Computed values

When In3PAs2 in Imm2 is calculated with PBE+D3, the B0 is 55 GPa.
We ran PET-MAD-S 1.6 (machine-learned potential) on PdPtSe₂Te₂ in P2/m (superlattice period 1 + 1) and found that its B0 is 45 GPa.
When AgAuO₄TlY in P-6m2 (superlattice period 2 + 2) is calculated with SevenNet-0 (machine-learned potential), the B0 is 95 GPa.
When WSiGe in P4/mmm (1 + 1 superlattice) is calculated with SevenNet-0 (machine-learned potential), the B0 is 174 GPa.